Simulation summary

1. Sc2O3 (space group R-3c), (0001) surface: r2SCAN surface energy 1.72 J/m2
2. (212)-oriented α-diniobium carbide surface (space group #62): r2SCAN+rVV10 surface energy 3.36 J/m2
3. CsCl-type CaPd (space group Pm-3m), (110) surface: r2SCAN surface energy 0.78 J/m2
4. TbRhGe (space group Pnma), (201) surface: r2SCAN surface energy 1.43 J/m2